DFT results

## As6Be4NSbSi4 [P1]
r²SCAN+D3(BJ) results
remark: doubtful: the gap is so narrow that the bands may be inverted
mean electron mass: 0.28 electron masses

## ordered InP0.625As0.375 [P3m1], point defect S_P (site 5 of 5), on 1 of 15 sublattice sites
r²SCAN results
lattice constant a: 4.243 Å
lattice constant c: 27.63 Å
mean distance from the doped site to its 4 nearest neighbours: 2.662 Å
change in volume per atom: 0.682 %